r2SCAN+rVV10 gives B2H6 adsorbate on a clean wurtzite ZnO(10-10) slab (coverage 0.75 per nm², reacted: 1 of its B on 1 O, 1 of its H on 1 Zn, 1 of its B on 1 Zn, rearranged, and in the adsorbate 1 B-H bond opened) (remark: not checked against measurements; other products may be lower) an adsorption energy with surface reaction, referenced to the gas-phase molecule (exothermic negative) of -1.77 eV. r2SCAN molecular dynamics gives the recoil ejection of AlF from the surface of α-Al2O3(0001) fluorinated with 15.3 bridging F per nm² (7.416 eV recoil along the outward surface normal applied to AlF as a unit, bridging ligands included, 3 Al-O, 2 Al-F and 1 F-Al surface bonds, Al 0.84 Å beneath the topmost atom, 1.37 nm² supercell, T = 0 K, single MD trajectory, fragment taken as the kicked atoms with any ligands carried along, less any that detached) (remark: may be off, as the trajectory didn't conserve energy well) an elevation gain of the departing fragment at 154.67 fs of 3.51 Å.